Simulation summary

- gaseous Ti(OiPr)4, name: tetraisopropoxotitanium (TTIP): binary-encounter-Bethe (BEB) theory on G0W0 levels//ωB97X-D3(BJ) (remark: not checked against measurements) peak total electron-impact ionization cross section 46.5 Å², electron energy at the peak of the ionization cross section 78 eV
- gaseous C6H6, name: benzene: binary-encounter-Bethe (BEB) theory on G0W0 levels//ωB97X-D3(BJ) (remark: this method missed its lab check) peak total electron-impact ionization cross section 14.2 Å²